{"formula": "the gas-phase abstraction CuCl + GeH3 → Cu + GeH3Cl", "xc": "PW6B95-D3(BJ)//ωB97X-D3(BJ)", "remark": "the same calculation in ωB97M-V missed its lab check on transition metals' reaction enthalpies", "reaction enthalpy at 298 K [kJ/mol]": -53.5}
{"formula": "gas-phase oxidative-addition pathway from Co(CH2CHCH2)(CO)2 + CH3OH to CoH(CH2CHCH2)(CH3O)(CO)2", "xc": "PBE0-D3(BJ)//ωB97X-D3(BJ)", "remark": "the same calculation in ωB97M-V missed its lab check on transition metals' reaction enthalpies; a species has a lower, rearranged form; the path may end in a higher isomer of the product", "reaction enthalpy at 298 K [kJ/mol]": 73.3}
{"formula": "gas-phase oxidative addition Ru(Me-amd)2(CO) + CH3OH → RuH(Me-amd)2(CH3O)(CO)", "case": "Me-amd: N,N'-dimethylacetamidinate", "xc": "ωB97M-V//ωB97X-D3(BJ)", "remark": "this method missed its lab check on transition metals' reaction enthalpies; the path may end in a higher isomer of the product", "reaction enthalpy at 298 K [kJ/mol]": 27.1, "Gibbs energy of reaction at 100 °C and 1 bar [kJ/mol]": 100.2, "Gibbs energy of reaction at 200 °C and 1 bar [kJ/mol]": 118.4, "Gibbs energy of reaction at 300 °C and 1 bar [kJ/mol]": 136.1, "Gibbs energy of reaction at 400 °C and 1 bar [kJ/mol]": 153.4}
{"formula": "Nb(CH3)3Cl2 + CH3OH → Nb(CH3O)(CH3)2Cl2 + CH4 (gas-phase protonolysis)", "xc": "r²SCAN-D4//ωB97X-D3(BJ)", "remark": "the same calculation in ωB97M-V missed its lab check on transition metals' reaction enthalpies", "reaction enthalpy at 298 K [kJ/mol]": -179.4}
{"formula": "the gas-phase abstraction Rh(EtCp)(CO)2 + Cl → Rh(cyclo[C(CHCH3)CHCHCHCH])(CO)2 + HCl", "xc": "PBE0-D3(BJ)//ωB97X-D3(BJ)", "remark": "the same calculation in ωB97M-V missed its lab check on transition metals' reaction enthalpies", "reaction enthalpy at 298 K [kJ/mol]": -72.7}
{"formula": "Al(C2H5)3 + PH3 → Al(C2H5)2(PH2) + C2H6 (gas-phase protonolysis)", "xc": "CCSD(T)//ωB97X-D3(BJ)", "reaction enthalpy at 298 K [kJ/mol]": -61.7}
{"formula": "abstraction GeH4(g) + F(g) → GeH3(g) + HF(g)", "xc": "PBE0-D3(BJ)//ωB97X-D3(BJ)", "reaction enthalpy at 298 K [kJ/mol]": -204.2}
{"formula": "PtCl2(CO)2 + CH3CH2OH → Pt(CH3CH2O)Cl(CO)2 + HCl (gas-phase protonolysis)", "xc": "PW6B95-D3(BJ)//ωB97X-D3(BJ)", "remark": "the same calculation in ωB97M-V missed its lab check on transition metals' reaction enthalpies", "reaction enthalpy at 298 K [kJ/mol]": 73.3}
{"formula": "gas-phase silylation Cu(dmap)2 + Si2H6 → Cu(SiH3)(dmap) + SiH3OCH(CH2N(CH3)2)(CH3)", "case": "dmap: 1-dimethylamino-2-propoxide", "xc": "r²SCAN-D4//ωB97X-D3(BJ)", "remark": "not checked against measurements", "reaction enthalpy at 298 K [kJ/mol]": 24.5}
{"formula": "protolysis of Rh(EtCp)(CO)2 with CH3OH in the gas phase, yielding Rh(CH3O)(CO)2 + EtCpH", "case": "EtCpH: 1-ethylcyclopentadiene", "xc": "r²SCAN-D4//ωB97X-D3(BJ)", "remark": "the same calculation in ωB97M-V missed its lab check on transition metals' reaction enthalpies", "reaction enthalpy at 298 K [kJ/mol]": 164.1}
{"formula": "gas-phase Si2H6 oxidative addition to the (acac)Cu fragment giving (acac)Cu(SiH3)2", "case": "acac: acetylacetonate", "xc": "PW6B95-D3(BJ)//ωB97X-D3(BJ)", "remark": "the same calculation in ωB97M-V missed its lab check on transition metals' reaction enthalpies; the bond is only partly broken in the product", "reaction enthalpy at 298 K [kJ/mol]": -83.1}
{"formula": "bimolecular gas-phase exchange VOCl3 + SiH2I2 → VOCl2I + SiH2ClI", "xc": "PBE0-D3(BJ)//ωB97X-D3(BJ)", "remark": "not checked against measurements", "reaction enthalpy at 298 K [kJ/mol]": -10.8}
{"formula": "gas-phase protolytic release of MeCpH from MeCpPtMe3 by HBr, leaving Pt(CH3)3Br", "case": "MeCpH: 1-methylcyclopentadiene", "xc": "ωB97M-V//ωB97X-D3(BJ)", "remark": "this method missed its lab check on transition metals' reaction enthalpies", "reaction enthalpy at 298 K [kJ/mol]": 31.2, "Gibbs energy of reaction at 100 °C and 1 bar [kJ/mol]": 12.2, "Gibbs energy of reaction at 200 °C and 1 bar [kJ/mol]": 7.3, "Gibbs energy of reaction at 300 °C and 1 bar [kJ/mol]": 2.6, "Gibbs energy of reaction at 400 °C and 1 bar [kJ/mol]": -2.0}
{"formula": "gas-phase reaction of SnCl2 with CH3CH(CH3)OH giving Sn(CH3CH(CH3)O)Cl and HCl", "xc": "CCSD(T)//ωB97X-D3(BJ)", "reaction enthalpy at 298 K [kJ/mol]": 39.6}
{"formula": "the gas-phase abstraction SiCl(CH3)3 + SiCl3 → Si(CH3)3 + SiCl4", "xc": "r²SCAN-D4//ωB97X-D3(BJ)", "reaction enthalpy at 298 K [kJ/mol]": 39.4}
{"formula": "SiFI3 + HI → SiI4 + HF (gas-phase protonolysis)", "xc": "r²SCAN-D4//ωB97X-D3(BJ)", "reaction enthalpy at 298 K [kJ/mol]": 65.0}
{"formula": "gas-phase reaction CH3CH2NH2 → C2H4 + NH3", "xc": "PBE0-D3(BJ)", "reaction enthalpy at 298 K [kJ/mol]": 75.5, "reaction entropy at 298 K and 1 bar [J/(mol K)]": 140}
{"formula": "the gas-phase ligand exchange TiHCpCl2 + AlH3 → TiH2CpCl + AlH2Cl", "xc": "CCSD(T)//ωB97X-D3(BJ)", "remark": "not checked against measurements", "reaction enthalpy at 298 K [kJ/mol]": 32.9}
{"formula": "gas-phase conversion of GeH4 to GeH3SiCl3 via silylation by SiHCl3 with release of H2", "xc": "r²SCAN-D4//ωB97X-D3(BJ)", "remark": "not checked against measurements", "reaction enthalpy at 298 K [kJ/mol]": -7.2}
{"formula": "gas-phase reaction CH3C(CH3)NCHCH2 → CH3C(CH2)NCHCH2 + H", "xc": "PBE0-D3(BJ)", "remark": "not checked against measurements", "reaction enthalpy at 298 K [kJ/mol]": 340.1, "reaction entropy at 298 K and 1 bar [J/(mol K)]": 105}
{"formula": "RuH3F2 + H2 → RuH4F + HF (gas-phase protonolysis)", "xc": "CCSD(T)//ωB97X-D3(BJ)", "remark": "the same calculation in ωB97M-V missed its lab check on transition metals' reaction enthalpies", "reaction enthalpy at 298 K [kJ/mol]": -34.2}
{"formula": "bimolecular gas-phase exchange AlF3 + Ga(CH3)3 → Al(CH3)F2 + Ga(CH3)2F", "xc": "r²SCAN-D4//ωB97X-D3(BJ)", "remark": "not checked against measurements", "reaction enthalpy at 298 K [kJ/mol]": 30.0}
{"formula": "bimolecular gas-phase exchange RuOF4 + TiCl4 → RuOClF3 + TiCl3F", "xc": "PW6B95-D3(BJ)//ωB97X-D3(BJ)", "remark": "not checked against measurements", "reaction enthalpy at 298 K [kJ/mol]": -64.0}
{"formula": "IrCl3 + (CH3)3CNH2 → Ir((CH3)3CNH)Cl2 + HCl (protonolysis, gas phase)", "xc": "r²SCAN-D4//ωB97X-D3(BJ)", "remark": "the same calculation in ωB97M-V missed its lab check on transition metals' reaction enthalpies; strong spin-orbit coupling is left out", "reaction enthalpy at 298 K [kJ/mol]": -44.2}